Calculated properties

* 2H-MoSe2 (P63/mmc) with Cl on 1% of the Se sites (3.2×10²⁰ cm⁻³), bulk layered crystal, periodic array of neutral dopants, at the undoped r2SCAN+rVV10 lattice, site symmetry 3m, no spin-orbit coupling: r2SCAN on r2SCAN+rVV10 geometries (remark: the same calculation in HSE06 missed its lab check; another form is close in energy, and other methods may prefer it) calculated change in the band gap (undoped host with as many electrons in jellium) -0.001 eV
* anatase TiO2 (I41/amd) with Sb on 1.56% of the Ti sites (4.6×10²⁰ cm⁻³), periodic array of neutral dopants, at the undoped r2SCAN lattice, no spin-orbit coupling: LAK on r2SCAN geometries (remark: the same calculation in HSE06 missed its lab check) calculated change in the band gap (undoped host with as many electrons in jellium) 0.021 eV, optical effective mass (undoped host with as many electrons in jellium) 0.802 m_e, unscreened plasma energy (undoped host with as many electrons in jellium) 0.886 eV
* GaP (F-43m) with Be replacing 3.12% of the Ga atoms (7.7×10²⁰ cm⁻³), periodic dopants in charge state q = 0, undoped lattice parameters from r2SCAN, w/o SOC: HSE06 on r2SCAN geometries (remark: this method missed its lab check) calculated change in the band gap (undoped host with as many holes in jellium) 0.001 eV, optical effective mass (undoped host with as many holes in jellium) 0.449 m_e, unscreened plasma energy (undoped host with as many holes in jellium) 1.54 eV
* Cl-substituted 2H-WSe2 (P63/mmc, 2.08% of Se replaced, N_Cl = 6.7×10²⁰ cm⁻³), periodically doped bulk layered solid, neutral dopants, cell held at the pristine r2SCAN+rVV10 size and shape, no spin-orbit interaction: HSE06 on r2SCAN+rVV10 geometries (remark: this method missed its lab check) calculated change in the band gap (undoped host with as many electrons in jellium) -0.016 eV
* MgZnO2 (Pmc21) with 6.25% of the Zn sites occupied by Ce (1.3×10²¹ cm⁻³), ordered alloy, periodic dopants in charge state q = 0, undoped lattice parameters from r2SCAN, w/o SOC: HSE06 on r2SCAN geometries (remark: this method missed its lab check) calculated change in the band gap (undoped host with as many electrons in jellium) -0.164 eV, rise of the absorption edge (undoped host with as many electrons in jellium) 0.994 eV, optical effective mass (undoped host with as many electrons in jellium) 0.473 m_e, unscreened plasma energy (undoped host with as many electrons in jellium) 1.96 eV
* CdTe (F-43m) with P replacing 1.56% of the Te atoms (2.3×10²⁰ cm⁻³), periodic dopant array, charge state q = 0, cell fixed to the undoped r2SCAN+rVV10 lattice, no SOC: r²SCAN (remark: the same calculation in HSE06 missed its lab check) calculated change in the band gap (undoped host with as many holes in jellium) 0.007 eV, rise of the absorption edge (undoped host with as many holes in jellium) 0.168 eV, optical effective mass (undoped host with as many holes in jellium) 0.601 m_e, unscreened plasma energy (undoped host with as many holes in jellium) 0.720 eV
* Ga:CdS in the wurtzite (P6₃mc) structure at [Ga] = 2.8×10²⁰ cm⁻³, i.e. 1.39% of the Cd sites, periodic dopant array, charge state q = 0, cell fixed to the undoped r2SCAN+rVV10 lattice, no SOC: r²SCAN (remark: the same calculation in HSE06 missed its lab check) calculated change in the band gap (undoped host with as many electrons in jellium) -0.008 eV, rise of the absorption edge (undoped host with as many electrons in jellium) 0.762 eV, optical effective mass (undoped host with as many electrons in jellium) 0.304 m_e, unscreened plasma energy (undoped host with as many electrons in jellium) 1.12 eV